Calculated properties

Calculations on an ultrathin sheet of WPI with GGA-PBE yield a DOS within ~0.2 eV of E$_{F}$ of 0.518 states/eV per atom. With LDA, we obtain for cubic CoGe (space group Pm$\bar{3}$m) a DOS within ~0.2 eV of E$_{F}$ of 0.988 states/eV per atom, an average v$_{F}$ of 2.906 10⁵ m/s, a spin polarization near E$_{F}$ of -49.25 % and a maximum local spin moment of 0.528 μB. With r²SCAN, we obtain for tetragonal Ti$_{2}$CoCu (space group P4/mmm) (+1% axial strain in the [100] direction) a DOS within ~0.2 eV of E$_{F}$ of 1.080 states/eV per atom, an average v$_{F}$ of 2.557 10⁵ m/s, a strain energy E$_{s}$ of 0.664 meV per atom and a uniaxial stress (+ tensile, − compressive) of 1.396 GPa. With r²SCAN, we obtain for cubic AgCuCoSn (space group F$\bar{4}$3m) a DOS within ~0.2 eV of E$_{F}$ of 0.290 states/eV per atom, an average v$_{F}$ of 7.904 10⁵ m/s, a spin polarization near E$_{F}$ of -13.72 % and a maximum local spin moment of 1.651 μB.